Simulation summary

AlN in P63mc, ordered alloy with Sc on 1 of 8 Al sites, wurtzite structure, neutral Al7ScN8 cell of symmetry P3m1 by PBEsol -> mean lattice constant a (of the host's cell) 3.168 Å, mean lattice constant c (of the host's cell) 5.009 Å